Calculated properties

Q: What does HSE06-D3(BJ)//r2SCAN+rVV10 with a ωB97M-V cluster correction give for the etch step (*Ge)3GeH + CF2(g) → (*Ge)2GeH-CF2-*Ge (CF2 inserting into the Ge-Ge back bond) on Ge(111) surface with each topmost Ge atom bonded to one H atom (lateral cell size: 1.25 nm²) (remark: r2SCAN+rVV10 missed its lab check on barriers)?
A: The activation barrier (from the adsorbed state) is 1.25 eV, the transition-state energy (relative to the separated reactants) is 1.14 eV, the reverse barrier is 1.91 eV and the overall barrier (largest rise from any state to a later one) is 1.25 eV.

Task: estimate the optB88-vdW//r2SCAN+rVV10 result for the reaction C5H13O2Si* + H* → C3H8 + C2H6O2Si* at a full inhibitor layer of trimethoxy(propyl)silane (bound by Si(nPr)(OMe)3 + H* → SiC5H13O2* + CH4O; 2.0 per nm²) on amorphous TiO<sub>2</sub> with 4.1 OH/nm² (1.46 nm² periodic slab model) (remark: r2SCAN+rVV10 missed its lab check on layers' densities and losses; a higher saddle may lie on the way; one patch of a glass that a learned potential made; other bonds change too).
Answer: activation barrier 2.09 eV

Task: estimate the r2SCAN+rVV10 result for the reaction SiH2Cl2(g) → SiH2Cl* + Cl* (dissociative adsorption; SiH2Cl goes to the C atom and Cl to the Si atom) at an atom of a step's edge and a top atom bonded to it (bare Si and bare C) on 4H-polytype SiC, (000-1) surface with bilayer steps, remaining dangling bonds terminated by H (2.62 nm² simulation cell) (remark: this method missed its lab check on barriers; no saddle was found; the barrier from the intact adsorbed state is unknown).
Answer: activation barrier (from the start of the path) 0.00 eV

Task: estimate the RPBE//r2SCAN+rVV10 result for the ligand transfer F* + AlCl(CH3)2 → Cl* + AlF(CH3)2, which hands Cl to a top Hf atom (originally bonded to 6 F) on amorphous HfF<sub>4</sub> (in-plane supercell area: 1.39 nm2) (remark: r2SCAN+rVV10 missed its lab check on barriers; a barrierless path may exist; a ligand has nearly transferred in the adsorbed state; a lower path may exist; much of the barrier may be the way back from a partly reacted state; one site of one small amorphous model).
Answer: activation barrier (from the adsorbed state) 0.89 eV and overall barrier (largest rise from any state to a later one, desorption included) 0.89 eV

Task: estimate the optB88-vdW//r2SCAN+rVV10 result for the reaction Ru(tmm)(CO)3 → Ru(tmm)(CO)2* + CO* (Ru(tmm)(CO)3 = tricarbonyl(trimethylenemethane)ruthenium) at a full inhibitor layer of N,N-dimethylaniline (bound by PhNMe2 → C8H10N* + ½ H2; 2.2 per nm²) on bare TiN(100) (1.78 nm² cell) (remark: not checked against measurements; its electronic state is in doubt).
Answer: activation barrier (from the adsorbed state) 1.96 eV

Task: estimate the RPBE//r2SCAN+rVV10 result for the reaction O-H* + O-Hf(MeCp)2(OMe)* → (O)2Hf(MeCp)2* + MeOH (later ligand exchange; following O-H* + Hf(MeCp)2Me(OMe) → O-Hf(MeCp)2(OMe)* + CH4; the grafted Hf is bonded to one O of the surface) on monoclinic HfO<sub>2</sub>(-111) with hydroxyl coverages of 2.3 OH/nm² (terminal) and 2.3 OH/nm² (bridging) (1.31 nm² simulation cell) (remark: r2SCAN+rVV10 missed its lab check on barriers; other bonds change too).
Answer: activation barrier 1.38 eV, reverse barrier (from the adsorbed products) 0.04 eV and overall barrier (largest rise from any state to a later one, desorption included) 1.38 eV

Task: estimate the rev-vdW-DF2//r2SCAN+rVV10 result for the reaction H* + H* → H2(g) (recombinative desorption) at neighbouring atoms of two dimers in one row (Si-H and Si-H) on otherwise uncovered Si(001)-2×1 surface, one Ge atom buried just below the reacting site (2.36 nm² simulation cell) (remark: r2SCAN+rVV10 missed its lab check on barriers; a bare dimer is flat rather than buckled in some state).
Answer: activation barrier 1.99 eV and reverse barrier (from the adsorbed products) 0.03 eV

Task: estimate the r2SCAN+rVV10 result for the reaction HCOOH → O2CH* + H* (by O-H scission) on Cu(111) (clean surface) (0.88 nm² periodic slab model) (remark: this method missed its lab check on barriers).
Answer: activation barrier (from the adsorbed state) 0.60 eV and transition-state energy (relative to the separated reactants) 0.00 eV

Q: What does r2SCAN+rVV10 give for the etch step COF2(g) → COF (on 1 N and 1 Si) + F (on 1 Si) (COF2 breaking its C-F bond) on unpassivated β-Si<sub>3</sub>N<sub>4</sub> (0001) surface (lateral cell size: 1.50 nm²) (remark: not checked against measurements; no saddle was found; the path starts from an adduct; the saddle covers only a later part of the step; the surface is metastable, as it has a lower form)?
A: The activation barrier (from the start of the path) is 0.00 eV.

Q: What does rev-vdW-DF2//r2SCAN+rVV10 give for the reaction O-H* + MoO2(acac)2 → O-MoO(OH)(acac)2* (MoO2(acac)2 = bis(acetylacetonato)dioxomolybdenum) on OH-terminated a-MoO<sub>3</sub> (4.1 OH/nm²) as a model for molybdenum native oxide (1.46 nm² periodic slab model) (remark: r2SCAN+rVV10 missed its lab check on barriers; from a constrained structure, not a true saddle; one patch of a glass that a learned potential made)?
A: The activation barrier (from the adsorbed state) is 0.69 eV and the transition-state energy (relative to the separated reactants) is -0.87 eV.

Task: estimate the optB88-vdW//r2SCAN+rVV10 result for the reaction Hacac → acac* + H* (by O-H scission; Hacac = acetylacetone (enol)) on Co(0001) (clean surface) (0.84 nm² periodic slab model) (remark: r2SCAN+rVV10 missed its lab check on barriers).
Answer: activation barrier (from the adsorbed state) 0.68 eV and transition-state energy (relative to the separated reactants) -0.32 eV

Q: What does ωB97M-V//r2SCAN+rVV10 with a CCSD(T) cluster correction give for the etch step (*O)2SiF(OH) + HF(g) → (*O)SiF2(OH) + *OH (HF breaking the Si-O back bond) on SiO<sub>2</sub>(0001) (α-quartz) with a surface hydroxyl density of 9.7 nm⁻² in the form of geminal silanols (in-plane supercell area: 1.44 nm2) (remark: r2SCAN+rVV10 missed its lab check on barriers)?
A: The activation barrier (from the adsorbed state) is 1.78 eV, the transition-state energy (relative to the separated reactants) is 1.32 eV and the reverse barrier is 1.36 eV.

Q: What does r2SCAN+rVV10 give for the reaction H* + H* → H2(g) (recombinative desorption) at the two atoms of one dimer (Si-H and Si-H) on otherwise clean Si(001)-2×1 with one Ga atom substituted at the nearest equivalent top-layer site that is not bonded to the site (2.36 nm² simulation cell) (remark: this method missed its lab check on barriers)?
A: The activation barrier is 2.57 eV and the reverse barrier (from the adsorbed products) is 0.52 eV.

Q: What does r2SCAN on r2SCAN+rVV10 geometries give for the reaction Si-O + H2O → Si-OH + H-O of one molecule with one Si-O bond in OSG (SiCOH) with two methyl groups per three Si atoms (modeled as Si<sub>27</sub>C<sub>18</sub>O<sub>45</sub>H<sub>54</sub>) (for the bond with the lowest-energy transition state found) (remark: barely checked against measurements; the glass is a bond-switching model; probably about 0.2 eV too low, to judge by coupled cluster on molecules)?
A: The activation barrier (from the molecule's lowest state beside the bond) is 1.34 eV.

Q: What does HSE06-D3(BJ)//r2SCAN+rVV10 give for the ligand transfer O* + CCl4 → O-CCl3* + Cl*, which hands Cl to a top In atom (originally bonded to 5 O) on bare bixbyite In2O3(111) (1.78 nm² cell) (remark: not checked against measurements; a lower path may exist; the ligand ends on another atom)?
A: The activation barrier (from the adsorbed state) is 0.89 eV, the transition-state energy (relative to the separated reactants) is 0.03 eV, the reverse barrier is 3.12 eV and the overall barrier (largest rise from any state to a later one) is 0.89 eV.

Q: What does RPBE//r2SCAN+rVV10 give for the reaction GeH2(g) + H* → GeH3* (insertion in a surface bond) at a surface Si atom on H/Si(111) (computational cell spanning 1.15 nm^2) (remark: not checked against measurements; a lower path may exist)?
A: The activation barrier (from the adsorbed state) is 0.11 eV, the transition-state energy (relative to the separated reactants) is -0.23 eV and the reverse barrier is 1.42 eV.

Q: What does HSE06-D3(BJ)//r2SCAN+rVV10 give for the reaction MoO2Cl2 → MoO2Cl* + Cl* at a full inhibitor layer of acetic acid (bound by AcOH + OH* → C2H3O2* + H2O; 5.7 per nm²) on wurtzite CoO(0001) with 5.7 bridging OH per nm² (a model of native cobalt oxide) (1.40 nm² periodic slab model) (remark: not checked against measurements; from a constrained structure, not a true saddle; its electronic state is in doubt)?
A: The activation barrier (from the adsorbed state) is 1.10 eV.

Q: What does RPBE//r2SCAN+rVV10 give for the reaction Si2Cl6 → Si2Cl3* + Cl* + Cl* + Cl* (in which further bonds part too) on bare W(110) (1.13 nm² cell) (remark: r2SCAN+rVV10 missed its lab check on barriers; a lower, reacted state exists)?
A: The activation barrier (from the adsorbed state) is -0.32 eV.

Q: What does ωB97M-V//r2SCAN+rVV10 give for the ligand transfer F* + GaCl3 → Cl* + GaFCl2, which hands Cl to a top Ga atom (originally bonded to 3 F and 2 O) on fluorinated β-Ga<sub>2</sub>O<sub>3</sub> (010) surface with an F coverage of 11.6 nm⁻² (in-plane supercell area: 1.37 nm2) (remark: r2SCAN+rVV10 missed its lab check on barriers; a higher saddle may lie on the way; a lower path may exist; the surface is metastable, as it has a lower form)?
A: The activation barrier (from the adsorbed state) is 0.71 eV, the transition-state energy (relative to the separated reactants) is -1.20 eV and the reverse barrier (from the adsorbed products) is 0.29 eV.

Task: estimate the RPBE//r2SCAN+rVV10 result for the etch step *OH + *OH → *O + H2O(g) (H2O forming from OH and a neighbouring OH; once the site has reacted with 2 HBr) on bare (0001) surface of α-Al<sub>2</sub>O<sub>3</sub> (lateral cell size: 1.37 nm²) (remark: not checked against measurements; the initial surface may have a lower form).
Answer: activation barrier 1.13 eV and overall barrier (largest rise from any state to a later one, desorption included) 1.60 eV

Q: What does r2SCAN+rVV10 give for the reaction MoO2Cl2 → MoO2Cl* + Cl* (dissociative adsorption) on adsorbate-free InP(110) (1.47 nm² simulation cell) (remark: this method missed its lab check on barriers)?
A: The activation barrier (from the adsorbed state) is 0.04 eV, the transition-state energy (relative to the separated reactants) is -1.55 eV and the reverse barrier is 0.46 eV.

Task: estimate the r2SCAN+rVV10 result for the reaction Hf(NMe2)4 → Hf(NMe2)3* + NMe2* (dissociative adsorption) on clean (111) surface of Al (1.10 nm² simulation cell) (remark: this method missed its lab check on barriers; a higher saddle may lie on the way; a lower path may exist; crowded by its periodic images; the saddle covers only part of the step; the saddle may be that of another motion).
Answer: activation barrier (from the adsorbed state) 0.80 eV, transition-state energy (relative to the separated reactants) -1.03 eV, reverse barrier 0.14 eV and overall barrier (largest rise from any state to a later one) 0.80 eV

Task: estimate the r2SCAN+rVV10 result for the reaction Si-N + H2O → Si-OH + H-N of one molecule with one Si-N bond in amorphous SiOCN (hydrogen content 11 at.%, cell composition Si<sub>40</sub>O<sub>40</sub>N<sub>18</sub>C<sub>10</sub>H<sub>14</sub>) (for the bond with the lowest-energy transition state found) (remark: barely checked against measurements; the glass is a bond-switching model; probably about 0.2 eV too low, to judge by coupled cluster on molecules; the attacked bond doesn't fully break).
Answer: activation barrier (from the molecule's lowest state beside the bond) 0.78 eV

Task: estimate the ωB97M-V//r2SCAN+rVV10 result for the reaction OH* + CF3COOH → O2CCF3* + H2O (surface group's replacement) on hydroxylated rutile SnO<sub>2</sub>(110) with 4.7 terminal OH and 4.7 μ-OH per nm² (1.29 nm² simulation cell) (remark: not checked against measurements; sensitive to the slab's thickness).
Answer: activation barrier (from the adsorbed state) 0.91 eV, transition-state energy (relative to the separated reactants) 0.10 eV and reverse barrier (from the adsorbed products) 0.93 eV

Q: What does r2SCAN+rVV10 give for the reaction H* + H* → H2(g) (recombinative desorption) at the two atoms of one dimer (Ge-H and Sn-H) on clean Ge(001)-(2×1) apart from the reaction site (2.56 nm² simulation cell) (remark: this method missed its lab check on barriers; the surface rearranged as it relaxed)?
A: The activation barrier is 1.55 eV and the reverse barrier (from the adsorbed products) is 0.76 eV.

Task: estimate the optB88-vdW//r2SCAN+rVV10 result for the reaction C2H5S* + H2 → EtSH + H* at a full inhibitor layer of ethanethiol (bound by EtSH → C2H5S* + ½ H2; 6.3 per nm²) on bare Ru(0001) (1.57 nm² cell) (remark: r2SCAN+rVV10 missed its lab check on layers' densities and losses; a lower path may exist).
Answer: activation barrier (from the adsorbed state) 0.86 eV, transition-state energy (relative to the separated reactants) 0.79 eV and largest barrier from a minimum on the path itself 1.09 eV

Task: estimate the RPBE//r2SCAN+rVV10 result for the ligand transfer F* + SiCl(CH3)3 → Cl* + SiF(CH3)3, which hands Cl to a top Zn atom (originally bonded to 4 F and 1 O) on fluorinated w-ZnO(10-10) (11.9 F/nm²) (in-plane supercell area: 1.34 nm2) (remark: r2SCAN+rVV10 missed its lab check on barriers; the surface is metastable, as it has a lower form).
Answer: activation barrier (from the adsorbed state) 0.75 eV, transition-state energy (relative to the separated reactants) 1.24 eV, reverse barrier (from the adsorbed products) 0.91 eV and overall barrier (largest rise from any state to a later one, desorption included) 1.24 eV

Task: estimate the rev-vdW-DF2 on r2SCAN+rVV10 geometries result for the reaction Si-Si + HF → Si-F + H-Si of one molecule with one Si-Si bond in a-Si:H (10% H, H<sub>12</sub>Si<sub>108</sub> cell) (2 typical bonds, averaged) (remark: barely checked against measurements; a learned potential made the glass; probably about 0.2 eV too low, to judge by coupled cluster on molecules; many such bonds gave no path).
Answer: activation barrier (from the molecule's lowest state beside the bond) 0.53 eV

Q: What does rev-vdW-DF2 on r2SCAN+rVV10 geometries give for the reaction Si-O + H2O → Si-OH + H-O of one molecule with one Si-O bond in a-CaMgSi<sub>2</sub>O<sub>6</sub> (scission of one typical 1.59 Å bond, first shell of attacked Si: 4 O, of departing O: 1 Si + 2 Ca, O-centered angles involving this bond 129° and 130°) (remark: barely checked against measurements; a learned potential made the glass; other bonds change too; probably about 0.2 eV too low, to judge by coupled cluster on molecules; the search is unsure in glasses with a metal; the highest of 2 saddles; includes the molecule's move from another atom, where it may react more easily; the attacked bond doesn't fully break; a higher saddle may lie on the way)?
A: The activation barrier (from the molecule's lowest state beside the bond) is 1.70 eV.

Task: estimate the HSE06-D3(BJ)//r2SCAN+rVV10 result for the reaction AsH3(g) → AsH2* + H* (dissociative adsorption) at the two atoms of one dimer (bare Si and bare Si) on clean Si(001)-(2×1) with a subsurface Sn atom under the reaction site (2.36 nm² simulation cell) (remark: r2SCAN+rVV10 missed its lab check on barriers; the adsorbed state is at another site).
Answer: activation barrier (from the adsorbed state) 0.71 eV